- Ba3RuO7 (P4/mbm), (100) surface, ending in Ba over O: r2SCAN outer atoms move out from slab middle (Ba) -0.14 Å
- CsHg5Cl11(11-1) (C2/m), top layer half a layer of CsCl2, then Cl, from the bulk band edges: HSE06 ionization potential 7.5 eV